A Mo atom (in ClMoO2; bonded to 2 O and Cl, and to 2 O of the surface) of reacted MoO2Cl2 (split into ClMoO2 (on O and Zr) and Cl (on Zr)) on bare monoclinic ZrO2(001) (coverage 0.93 per nm²) was studied in PBEsol ΔSCF on r2SCAN+rVV10 geometries (remark: not checked against measurements; the surface is metastable, as it has a lower form; other products may be lower; less sure, as electrons probably drifted into a level that the hole pulls down; less sure for a transition metal in a compound), where its binding-energy shift ΔEB of the Mo 3d5/2 level from that of Mo bound to 2 O and 2 Cl in gaseous MoO₂Cl₂ equals -1.36 eV.

A Mo atom (in F5Mo; bonded to 5 F, and to O of the surface) of reacted MoF6 (split into F5MoO (with O from the slab, on In) and F (on In)) on (111)-oriented bixbyite In₂O₃ with a bare surface (coverage 0.56 × 10¹⁴ cm⁻²) was studied in HSE06 ΔSCF on r2SCAN+rVV10 geometries (remark: not checked against measurements; other products may be lower; less sure, as electrons probably drifted into a level that the hole pulls down; less sure for a transition metal in a compound), where its ΔBE(Mo 3d5/2) vs. gas-phase MoF₆ (reference Mo bonded to 6 F) equals -4.62 eV.